At the rev-vdW-DF2 level, CH3C(O)C(CH)CH2 adsorbed on Ru(10-11) shows a d(C_ads–Ru_surf), shortest of 2.08 Å, a d(O_ads–Ru_surf), shortest of 2.12 Å, a maximum C–C bond distance in the adsorbate of 1.51 Å and a carbon–oxygen bond length in the adsorbate of 1.40 Å.